When NiAu2GeO4 (P2/m, no. 10) is calculated with r2SCAN+U, the maximum local magnetic moment is 1.68 μB, the μ_0M_s is 0.00 T and the energy gain of the FM state over the most stable alternative spin configuration is -5 meV per magnetic atom.

When kutnahorite (CaMn(CO3)2) is calculated with r2SCAN+U, the maximum local magnetic moment is 4.30 μB, the μ_0M_s is 0.00 T and the energy gain of the FM state over the most stable alternative spin configuration is -2 meV per magnetic atom.

We ran r2SCAN on intermetallic FeCoNi2 (P4/mmm, no. 123) and found that its maximum local magnetic moment is 3.04 μB, its μ_0M_s is 1.61 T, its Fermi-level spin polarization magnitude is 53 % and its energy gain of the FM state over the most stable alternative spin configuration is 128 meV per magnetic atom.

When calcium cobalt oxide (CaCo6O12) (C2/m, no. 12) is calculated with r2SCAN+U, the maximum local magnetic moment is 1.00 μB, the μ_0M_s is 0.00 T and the energy gain of the FM state over the most stable alternative spin configuration is -20 meV per magnetic atom.